{"compound": "Si(001)-2×1 surface without adsorbates", "system": "band of the scissor of GeH2 bonded to two Ge (mixed with the scissor of GeH2 bonded to Ge; one mode per cell) at the reacting site after the step Ge2H6(g) → Ge2H5* + H* (at the two atoms of one dimer (bare Si and bare Ge)), A_cell = 2.4 nm²", "method": "r²SCAN+rVV10", "remark": "not checked against measurements; the product may have lower forms", "out-of-plane IR intensity per cell [km/mol]": 43}